DFT results

| Formula | Symmetry | Case | Theory | Result |
|---|---|---|---|---|
| YVCu2Si4 | P4mm | - | PET-MAD-S 1.6 (machine-learned potential) | ΔHf -0.32 eV atom⁻¹ |
| CoPtPdNi | Cmmm | +1.5% uniaxial strain along [001], other dimensions held | DFT-PBE | density of states N(E) averaged over approximately EF ± 0.2 eV 1.286 states/eV per atom; electron spin polarization in an energy window around EF -63.11 %; maximum local spin moment 1.959 μ_B; E_strain 3.155 meV/atom; uniaxial stress (tension positive) 4.839 GPa |
| CdHgTe₂ | P3m1 | uniaxial [112̄0] strain of +1%, laterally clamped | Stillinger-Weber (force field) | E_strain 0.717 meV/atom; uniaxial stress (tension positive) 0.661 GPa |
| CdHgZnSe3 | Imm2 | - | DFT-PBEsol | V/N 26.4 Å³ per atom |